At the GGA-PBEsol level, the band of the Si-H stretch of SiH bonded to three Si (the lower in wavenumber of 2 such; one mode per cell) at the reacting site after the step Si-H* + SiMe3(NMe2) → Si-SiMe3* + HNMe2 on Si(111) with each topmost Si atom capped by a single H (1.2 nm² surface cell) (remark: the product may have lower forms) shows a band position (harmonic approximation) of 2070 1/cm.

At the r²SCAN+rVV10 level, the band of the torsion of OH bonded to Si (2 modes per cell) at the reacting site after the step O-H* + Hf(OMe)4 → O-Hf(OMe)3* + MeOH on low-cristobalite SiO2(101) (single-silanol coverage: 4.9 nm⁻²) (1.6 nm² surface cell) (remark: such values missed their lab check in r2SCAN+rVV10; the product may have lower forms) shows a harmonic vibrational frequency (intensity-weighted average) of 787 1/cm and a harmonic wavenumber ν̃ of the deuterated analogue (D instead of H) of 562 1/cm.

According to r²SCAN+rVV10, the band of the twist of NH2 bonded to two Si (mixed with the Mo-N stretch of N bonded to Mo and Si; Si-N stretch of N bonded to Mo and Si; the lower in wavenumber of 2 such; one mode per cell) at the reacting site after the step N-MoF5* + N2H4 → N-MoF4(NHNH2)* + HF (earlier: MoF6 binds at N-H and loses F as HF; one surface proton had also moved) on β-Si3N4(0001) with 6.0 NH2 and 6.0 NH per nm² (1.5 nm² cell) (remark: such values missed their lab check in r2SCAN+rVV10; the product may have lower forms) has a band position (harmonic approximation) of 1090 1/cm.